- monoclinic Ga4AlSb5 (space group Cm), Ge on the Sb site (Ge_Sb) (site 3 of 5), 1 in every 15 substituted: GGA-PBEsol a 7.467 Å, lattice parameter b 4.314 Å, lattice parameter c 17.73 Å, average bond length at the dopant site (4 nearest neighbors) 2.457 Å, change in cell volume per atom -1.575 %
- HfGeO4 (space group Cmmm), (100) surface, 6.5 Å film: LDA specific surface energy 1.02 J/m²
- orthorhombic Ti2CoAuGe2 (space group Pmn21), Zn on the Au site (Zn_Au), 1 in every 4 substituted: GGA-PBEsol a 3.784 Å, lattice parameter b 6.283 Å, lattice parameter c 7.361 Å, average bond length at the dopant site (12 nearest neighbors) 2.734 Å, change in cell volume per atom -1.103 %
- hexagonal GeSiCSn (space group P63mc), neutral C monovacancy (V_C), 32 atoms per supercell: GGA-PBEsol electronic DOS in a window of about ±0.4 eV centered on the Fermi energy 0.166 states/eV per atom
- trigonal WMoS3Se (space group P3m1), Re on the Mo site (Re_Mo), 1 in every 4 substituted: PBE+D3(BJ) (remark: doubtful) calculated largest energy gap near the Fermi level 0.470 eV
- hexagonal BaCuP (space group P63/mmc): LDA calculated VBM–CBM gap 0.00 eV
- Mg2GaAl3O8 (space group C2/m), In substituting for Mg, 1 in 4: SevenNet-0 (machine-learned potential) substitution energy 5.39 eV
- Si6Ge3CSn2 (space group P1), Sb substituting for Ge (next to 1 Ge, 1 Si and 2 Sn), 1 in 12: GGA-PBEsol substitution energy 0.64 eV
- monoclinic Nb2W2S3Se4Te (space group Cm): r2SCAN+D3(BJ) formation energy -0.85 eV per atom
- As2Se3 (space group P21/c), sheet, 2 layers: r2SCAN+rVV10 CBM depth below vacuum 4.00 eV
- rhombohedral Cd2AsPSe6 (space group R3), atomically thin sheet, 1 layer thick: rVV10 (remark: doubtful) valence band maximum below the vacuum level 5.89 eV
- rock-salt PbSe(001) surface (space group Fm-3m), 18.6-Å-thick slab: SCAN valence band maximum below the vacuum level 4.75 eV